DFT-HSE06 gives TiAgB [Cmcm, #63] (under biaxial strain of +2.4% in the (100) plane) (remark: without LO-TO splitting) a highest zone-center phonon of 784 cm⁻¹.
DFT-PBEsol predicts that Zr₃NiO [Cmcm, #63] (under biaxial strain of +1.5% in the (010) plane) has a volume of 15.9 Å³ per atom.
DFT-r2SCAN gives Al₄AsSb₃ [Amm2, #38] (under an applied pressure of 3 GPa) a lattice constant a of 4.220 Å, a lattice constant b of 8.445 Å, a lattice constant c of 11.93 Å, a density of 4.283 g/cm³, a mean distance to the nearest neighbour of 2.538 Å and a shortest distance from Al to its first shell of neighbours of 2.473 Å.
DFT-r2SCAN gives HfNb₂C₃ [P3̄m1, #164] a resistivity times mean free path, ρλ (along c) of 15.10 10⁻¹⁶ Ω m².
MS-B86bl gives V₂Co₃ [I4/mmm, #139] a density of states within about 0.2 eV of the Fermi level of 0.791 states/eV per atom, a spin polarisation near the Fermi level of -2.17 % and a largest spin moment on one atom of 1.409 μB.
PET-OMat-S (machine-learned potential) gives NaK₂I₃ [P3̄m1, #164] a bulk modulus of 12 GPa.
DFT-PBEsol gives Cd2Zn2STe3 [P3m1] a lowest optical phonon at the zone centre (negative if imaginary) of 22.93 cm⁻¹.
r2SCAN+rVV10 predicts that V₂S₅ [P2₁/m, #11] has a volume of 20.2 Å³ per atom.